Calculated properties

| Crystal | Space group | Method | Result |
|---|---|---|---|
| Cd4GeSe6 | Cc | r²SCAN+rVV10 | effective hole mass along a direction 7° from the a axis 0.62 m0; effective mass of holes in the b direction 1.1 m0; m* of holes at 7° from the normal to (001) 2.3 m0 |
| BaCoPuO5 | C2/c | r²SCAN+U | effective mass of holes in the b direction 5.2 m0; effective hole mass along a direction 9° from the a axis 8.0 m0; m* of holes at 9° from the normal to (001) 22 m0 |
| Ca3La3(BO3)5 | P6_3mc, No. 186 | r2SCAN | ab-plane hole mass 1.6 m0; hole effective mass along the c axis 2.5 m0 |
| NaAlSn2F8 | P-1, No. 2 | r2SCAN | mh at 6° to [001] 2.2 m0; m* of holes at 20° from the normal to (100) 9.1 m0; hole mass 24° off the (010) normal 28 m0 |
| RbNaHfBr6 | P-31c, No. 163 | r²SCAN+rVV10 | ab-plane hole mass 19 m0; hole effective mass along the c axis 11 m0 |
| Sr3Te2O9 | P6_3/mmc, No. 194 | r2SCAN | ab-plane hole mass 1.7 m0; hole effective mass along the c axis 2.6 m0 |
| Tl2TbYS4 | P2/m | r²SCAN+rVV10 | effective mass of holes along c* 0.20 m0; effective mass of holes in the b direction 0.59 m0; effective mass of holes in the a direction 0.59 m0 |
| Ag2Cr3NbS8 | C2, No. 5 | r2SCAN | hole effective mass mh* at 2° to the [10−1] axis 0.36 m0; m* of holes at 22° from the normal to (001) 0.56 m0; effective mass of holes in the b direction 1.7 m0 |